With DFT-PBEsol, we obtain for TiPtAuLi (I-4m2) (fixed TiPtAuCu cell) (remark: doubtful) an intrinsic resistivity at 300 K of 28.8 micro-ohm cm.
Calculations on Rh3In (I4/mmm) with DFT (r2SCAN) yield an intrinsic resistivity at 300 K of 48.1 micro-ohm cm.
With DFT-PBEsol, we obtain for fluorite-type cobalt disilicide (Fm-3m) ((001)-plane biaxial strain: +2%, cell clamped out of plane) an intrinsic resistivity at 300 K of 10.5 micro-ohm cm. Measurements on unstrained CoSi2 (Fm-3m) find a resistivity of 17.2 μΩ cm (single crystal, 298 K, high residual resistivity from defects).
Calculations on LaAl3 (Pm-3m) with DFT-PBEsol yield an intrinsic resistivity at 300 K of 15.8 micro-ohm cm.
Calculations on CaLaCu2As2 (P-3m1) with DFT (r2SCAN) yield an intrinsic resistivity at 300 K of 71.5 micro-ohm cm.
With DFT-PBEsol, we obtain for V2Cu3Ir3 (P-6m2) an intrinsic resistivity at 300 K of 35.5 micro-ohm cm.
With DFT-PBEsol, we obtain for LaO (Fddd) (remark: doubtful) an intrinsic resistivity at 300 K of 65.6 micro-ohm cm. Experiment gives LaO (NaCl type, Fm-3m) a resistivity of 270 μΩ cm (300 K).
Calculations on Ta2Ru (I4/mmm) with DFT-PBEsol yield an intrinsic resistivity at 300 K of 50.8 micro-ohm cm.
Calculations on TiWCu (P4/nmm) (+3.6% isotropic strain within the (110) plane) with DFT (r2SCAN) yield an intrinsic resistivity at 300 K of 19.0 micro-ohm cm.
With DFT-PBEsol, we obtain for GaBNSb (P3m1) (+1.2% isotropic strain within the (0001) plane) an intrinsic resistivity at 300 K of 46.3 micro-ohm cm.
With DFT (r2SCAN), we obtain for Ti3BC3 (P4/mmm) an intrinsic resistivity at 300 K of 30.9 micro-ohm cm.
Calculations on BaMg2Zn2 (I4/mmm) with DFT-PBEsol yield an intrinsic resistivity at 300 K of 24.3 micro-ohm cm.
With DFT-PBEsol, we obtain for MgYAu2Zn2 (P-3m1) an intrinsic resistivity at 300 K of 21.6 micro-ohm cm.
With DFT-PBEsol, we obtain for Mg2LiNi (P4/mmm) an intrinsic resistivity at 300 K of 13.9 micro-ohm cm.
Calculations on RuCuAl2 (R3m) with DFT-PBEsol yield an intrinsic resistivity at 300 K of 23.6 micro-ohm cm.
With DFT (r2SCAN), we obtain for L12 NbIr3 an intrinsic resistivity at 300 K of 7.8 micro-ohm cm.
Calculations on Ta3MoZn2C2 (P3m1) with DFT (r2SCAN) yield an intrinsic resistivity at 300 K of 43.4 micro-ohm cm.
With DFT (r2SCAN), we obtain for Y2ZnGa (P4/mmm) an intrinsic resistivity at 300 K of 31.3 micro-ohm cm.
Calculations on CdV4GaC2 (P-6m2) with DFT-PBEsol yield an intrinsic resistivity at 300 K of 33.6 micro-ohm cm.
With DFT-PBEsol, we obtain for IrRh3 (Pm-3m) an intrinsic resistivity at 300 K of 5.2 micro-ohm cm.
Calculations on Zr2Se (P4/nmm) with DFT-PBEsol yield an intrinsic resistivity at 300 K of 83.3 micro-ohm cm.
Calculations on HfMoSi (Fmmm) with DFT-PBEsol yield an intrinsic resistivity at 300 K of 49.0 micro-ohm cm.
Calculations on PtAg5 (P-62m) with DFT (r2SCAN) yield an intrinsic resistivity at 300 K of 2.8 micro-ohm cm.
Calculations on MgZr2Zn (P4mm) with DFT (r2SCAN) yield an intrinsic resistivity at 300 K of 50.9 micro-ohm cm.